Relaxed structures from a DFT study of the etch step CH3F(g) → CH3 (on 1 Ta) + F (on 1 Ta) (CH3F breaking its C-F bond) on bare cubic TaN(100), distorted

They can include metastable forms and reference structures, such as a clean host or a free molecule. Learned potentials proposed many of the starting structures, and made any amorphous part.

A slab (CFH3N48Ta48), relaxed in r2SCAN+rVV10 with the first 32 atoms held:
101
Lattice="12.4087 0 0 0 12.4087 0 0 0 20" pbc="T T F"
N 0 0 6
N 3.102 0 6
N 6.204 0 6
N 9.306 0 6
Ta 1.551 1.551 6
Ta 4.653 1.551 6
Ta 7.755 1.551 6
Ta 10.858 1.551 6
N 0 3.102 6
N 3.102 3.102 6
N 6.204 3.102 6
N 9.306 3.102 6
Ta 1.551 4.653 6
Ta 4.653 4.653 6
Ta 7.755 4.653 6
Ta 10.858 4.653 6
N 0 6.204 6
N 3.102 6.204 6
N 6.204 6.204 6
N 9.306 6.204 6
Ta 1.551 7.755 6
Ta 4.653 7.755 6
Ta 7.755 7.755 6
Ta 10.858 7.755 6
N 0 9.306 6
N 3.102 9.306 6
N 6.204 9.306 6
N 9.306 9.306 6
Ta 1.551 10.858 6
Ta 4.653 10.858 6
Ta 7.755 10.858 6
Ta 10.858 10.858 6
N 4.82 1.394 8.13
N 11.017 1.387 8.128
N 1.363 1.75 8.099
N 7.565 1.751 8.099
N 1.712 4.488 8.127
N 7.917 4.489 8.135
N 4.452 4.845 8.082
N 10.664 4.849 8.103
N 4.81 7.588 8.123
N 11.017 7.596 8.131
N 7.555 7.942 8.098
N 1.365 7.955 8.098
N 1.719 10.702 8.133
N 7.914 10.69 8.13
N 10.663 11.046 8.102
N 4.462 11.056 8.101
Ta 2.991 0.129 8.164
Ta 9.187 0.116 8.159
Ta 3.21 3.006 8.167
Ta 9.407 3.003 8.163
Ta 6.08 3.23 8.165
Ta 12.289 3.222 8.157
Ta 0.095 6.115 8.166
Ta 6.286 6.091 8.171
Ta 2.978 6.326 8.16
Ta 9.185 6.323 8.164
Ta 3.204 9.213 8.163
Ta 9.398 9.198 8.155
Ta 6.08 9.421 8.157
Ta 12.297 9.427 8.169
Ta 0.099 12.316 8.158
Ta 6.304 12.315 8.165
Ta 1.585 1.481 10.167
Ta 7.796 1.499 10.164
Ta 4.625 1.559 10.186
Ta 10.833 1.582 10.186
Ta 4.715 4.611 10.198
Ta 10.913 4.618 10.171
Ta 1.494 4.683 10.186
Ta 7.738 4.695 10.189
Ta 1.577 7.708 10.169
Ta 7.812 7.706 10.166
Ta 4.634 7.805 10.183
Ta 10.854 7.781 10.192
Ta 4.703 10.821 10.169
Ta 10.918 10.81 10.171
Ta 1.515 10.875 10.193
Ta 7.714 10.895 10.188
N 6.186 0.02 10.531
N 12.386 0.011 10.525
N 0.024 3.073 10.507
N 3.07 3.107 10.468
N 6.246 3.065 10.473
N 9.291 3.119 10.501
N 3.123 6.183 10.48
N 6.195 6.241 10.502
N 9.341 6.185 10.512
N 12.389 6.223 10.547
N 0.029 9.281 10.534
N 3.084 9.323 10.509
N 6.235 9.286 10.505
N 9.295 9.323 10.494
N 3.122 12.377 10.512
N 9.335 12.38 10.496
F 4.803 4.496 12.518
H 4.432 6.371 13.209
H 3.055 5.22 13.26
C 4.121 5.352 13.429
H 4.426 5.034 14.422

A slab (CFH3N48Ta48, net moment 0.4 μB), relaxed in r2SCAN+rVV10 with the first 32 atoms held:
101
Lattice="12.4087 0 0 0 12.4087 0 0 0 20" pbc="T T F"
N 0 0 6
N 3.102 0 6
N 6.204 0 6
N 9.306 0 6
Ta 1.551 1.551 6
Ta 4.653 1.551 6
Ta 7.755 1.551 6
Ta 10.858 1.551 6
N 0 3.102 6
N 3.102 3.102 6
N 6.204 3.102 6
N 9.306 3.102 6
Ta 1.551 4.653 6
Ta 4.653 4.653 6
Ta 7.755 4.653 6
Ta 10.858 4.653 6
N 0 6.204 6
N 3.102 6.204 6
N 6.204 6.204 6
N 9.306 6.204 6
Ta 1.551 7.755 6
Ta 4.653 7.755 6
Ta 7.755 7.755 6
Ta 10.858 7.755 6
N 0 9.306 6
N 3.102 9.306 6
N 6.204 9.306 6
N 9.306 9.306 6
Ta 1.551 10.858 6
Ta 4.653 10.858 6
Ta 7.755 10.858 6
Ta 10.858 10.858 6
Ta 9.127 0 8.135
N 10.858 1.368 8.093
N 4.836 1.538 8.08
N 1.32 1.631 8.115
N 7.763 1.771 8.114
N 1.594 4.435 8.142
N 7.963 4.607 8.146
N 4.421 4.661 8.078
N 10.775 4.892 8.116
Ta 2.908 6.21 8.122
N 4.664 7.542 8.108
N 7.5 7.804 8.112
N 11.035 7.754 8.102
N 1.549 7.978 8.115
Ta 9.294 9.096 8.141
Ta 3.306 9.305 8.148
N 7.785 10.635 8.146
N 1.773 10.821 8.132
N 10.639 10.849 8.097
N 4.576 11.084 8.108
Ta 3.066 0.181 8.171
Ta 3.1 2.888 8.163
Ta 9.519 3.111 8.151
Ta 12.232 3.149 8.176
Ta 6.183 3.263 8.183
Ta 6.194 6.046 8.236
Ta 0.096 6.201 8.207
Ta 9.262 6.379 8.183
Ta 6.022 9.332 8.183
Ta 0.002 9.478 8.161
Ta 0.009 12.31 8.208
Ta 6.312 12.396 8.196
Ta 1.464 1.44 10.217
Ta 7.651 1.428 10.215
Ta 4.729 1.452 10.197
Ta 10.948 1.486 10.206
Ta 1.428 4.748 10.227
Ta 4.755 4.682 10.211
Ta 7.704 4.742 10.221
Ta 10.959 4.715 10.212
Ta 1.437 7.637 10.213
Ta 7.763 7.674 10.19
Ta 10.918 7.664 10.214
Ta 4.714 7.783 10.192
Ta 4.753 10.941 10.208
Ta 7.626 10.944 10.233
Ta 10.969 10.936 10.206
Ta 1.462 10.96 10.223
N 3.103 3.084 10.326
N 9.333 3.091 10.33
N 3.116 9.308 10.342
N 9.316 9.286 10.342
N 3.082 6.199 10.389
N 9.285 12.389 10.431
N 0.024 3.09 10.529
N 6.248 3.099 10.485
N 9.328 6.176 10.542
N 0.01 9.316 10.466
N 6.233 9.297 10.529
N 3.109 12.39 10.512
N 6.196 6.254 10.646
N 12.39 12.404 10.848
N 6.192 0.012 10.895
N 12.395 6.211 10.875
F 4.649 4.661 12.521
H 3.568 3.01 13.004
H 5.358 2.873 13.173
C 4.483 3.499 13.332
H 4.416 3.856 14.356
